Calculated properties

compound & symmetry & system & theory & result \\
\hline
Ag$_4$SbAs$_3$Se$_4$ & Pm, No. 6 & - & PBEsol & enthalpy of formation -0.02 eV/atom \\
Mn2FeB2 & P4/mbm & (101) surface, 7.7 Å film & PBEsol & surface energy 3.51 J/m^2 \\